{"formula": "trigonal HgMn5S4Se2", "sg": "P3m1", "xc": "DFT (r2SCAN)", "formation energy [eV per atom]": -0.86}
{"formula": "rhombohedral ordered C3Ge1.5Si2.5", "sg": "R3m", "xc": "PET-OMAD-S (machine-learned potential)", "formation energy [eV per atom]": 0.39}
{"formula": "orthorhombic CoFeMn2", "sg": "Imm2", "xc": "SOGGA", "remark": "doubtful: it includes the strain energy of another functional's geometry", "formation energy [eV per atom]": 0.09}
{"formula": "tetragonal ordered AlP0.4As0.2Sb0.4", "sg": "I-4m2", "xc": "PET-OMAD-S+D3(BJ) (machine-learned potential)", "formation energy [eV per atom]": -0.25}
{"formula": "CrCo3", "sg": "Pmmm", "xc": "MACE-MPA-0 (machine-learned potential)", "formation energy [eV per atom]": 0.07}
{"formula": "tetragonal Zn6CoLa", "sg": "P4/mmm", "xc": "PET-OMat-S (machine-learned potential)", "remark": "not the ground state", "formation energy [eV per atom]": -0.13}
{"formula": "PbWF6", "sg": "I4/m", "xc": "DFT (r2SCAN)", "formation energy [eV per atom]": -2.42}
{"formula": "tetragonal AuCaAs", "sg": "I4_1md", "xc": "PET-OMAD-S (machine-learned potential)", "formation energy [eV per atom]": -0.82}
{"formula": "orthorhombic NiIrHfSi2", "sg": "Cccm", "xc": "SCAN", "remark": "doubtful: it includes the strain energy of another functional's geometry", "formation energy [eV per atom]": -0.86}
{"formula": "Ca2Co2Cu", "sg": "Immm", "xc": "DFT (r2SCAN)", "remark": "doubtful: the cell isn't fully relaxed", "formation energy [eV per atom]": 0.15}
{"formula": "rhombohedral Co3AgNb2", "sg": "R-3m", "xc": "RPA@r2SCAN", "formation energy [eV per atom]": 0.21}
{"formula": "rhombohedral TmLiS2", "sg": "R-3m", "xc": "PET-OMat-S (machine-learned potential)", "formation energy [eV per atom]": -1.87}
{"formula": "tetragonal Ba2TeSe2", "sg": "I4/mmm", "xc": "WC", "remark": "doubtful: it includes the strain energy of another functional's geometry", "formation energy [eV per atom]": -1.61}
{"formula": "tetragonal NiPtFe3Mn3", "sg": "P4mm", "xc": "N12", "remark": "doubtful", "formation energy [eV per atom]": -0.01}
{"formula": "orthorhombic ordered InOCl0.5Br0.5", "sg": "Pmm2", "xc": "r2SCAN+D3(BJ)", "formation energy [eV per atom]": -1.66}
{"formula": "orthorhombic B3AlSb3As", "sg": "Pmm2", "xc": "vdW-DF-cx", "remark": "doubtful: it includes the strain energy of another functional's geometry", "formation energy [eV per atom]": 0.26}